DFT results

At the PET-OMat-S+D3(BJ) (machine-learned potential) level, NaBaHgSb (space group F-43m) shows a VRH shear modulus G of 12.33 GPa, a Hill-averaged Young's modulus of 32.35 GPa, a C11 of 50.40 GPa, a C12 of 17.76 GPa, a C44 of 10.21 GPa and a ν (Hill average) of 0.312.

According to PBEsol, Zr2Ti2Zn (space group Cmmm, orthorhombic) has an enthalpy of formation of -0.05 eV atom⁻¹.